First-principles data

HSE06 on r²SCAN geometries predicts that an O atom (bonded to 1 Ga and 3 Zn; 3.38 Å from the defect) at interstitial H (charge -1; as a hydroxyl; nearest metals Ga at 2.3 Å, Zn at 2.4 Å, In at 2.6 Å, Zn at 2.9 Å and In at 3.0 Å) in low-density amorphous InGaZnO4 (4.75 g/cm³) (remark: such values missed their lab check; a learned potential made the glass; metals trap two of the electrons, and in HSE06 such forms are almost never as stable as charge +1) has a ¹⁷O quadrupolar coupling constant C_Q of -1.61 MHz. r²SCAN on r²SCAN+rVV10 geometries predicts that a C atom (bonded to 4 C) of intact adsorbed tBuCOOH on (0001) face of ruthenium with 25% of its hcp hollows filled by oxygen in a 2×2 superstructure (coverage = 0.99/nm2) (remark: the hole is probably overscreened in this small cell) has a Bader charge of C with the core hole (hole charge included) of -1.00 e and a change in adsorbate Bader electron population from the ground state to the core-hole state (overestimates electron transfer) of 0.36.